Calculated properties

When CuMn2NiSb2 in P-4m2 is calculated with PBE, the calculated energy band gap is 0.00 eV.
When the (0001) surface of C40 VSi2 in P6422 (4.2 Å film) is calculated with r²SCAN, the electronic DOS in a window of about ±0.2 eV centered on the Fermi energy is 0.725 states/eV per atom.
We ran PBE on the (110) surface of ZnTe in F-43m (10.9 Å film) and found that its electron affinity χ is 3.56 eV. Experimentally, ZnTe (cubic, F-43m) has an electron affinity of 3.5 eV.
We ran rev-vdW-DF2 on a sheet of GeSb2S2Te2 in R3m (1 layer) and found that its mean nearest-neighbour distance is 2.802 Å, its out-of-plane distance between the outermost atoms is 10.75 Å and its lattice parameter a is 4.047 Å.
When Li3NaNb2O12Ta2 in Cm is calculated with SevenNet-0+D3(BJ) (machine-learned potential), the speed of sound (shear waves, polycrystal) is 1.890 km s⁻¹ and the θD from elastic constants is 259.1 K.
We ran PBE+D3(BJ) on an atomically thin sheet of Cl2ScY in P2/m (1 layer) and found that its cleavage energy Ecl is 0.25 J/m².
We ran PBE on Ag substituting for Cu in NiCuAl2 in P4/mmm (12.5% Ag) and found that its electronic DOS in a window of about ±0.4 eV centered on the Fermi energy is 0.238 states/eV per atom.
We ran LDA on S substituting for Se (6-fold site) in a sheet of Sb4Se3Te3 (1 in 6) and found that its calculated widest gap in the density of states around EF is 0.528 eV and its calculated energy gap between occupied and unoccupied states is 0.528 eV.
When 2H-SSeW in P63mc is calculated with r2SCAN+rVV10, the atomic volume is 19.4 A^3/atom.
When the BiSeTh(100) surface in P4/nmm (10.8 Å film) is calculated with r²SCAN, the vacuum work function is 3.85 eV.
When the GaSbTi(100) surface in Fdd2 (6.7 Å film) is calculated with PBE, the electronic DOS in a window of about ±0.2 eV centered on the Fermi energy is 0.918 states/eV per atom.
When AlN5Sc3Y in Cm is calculated with PBEsol, the formation enthalpy is -1.79 eV/atom.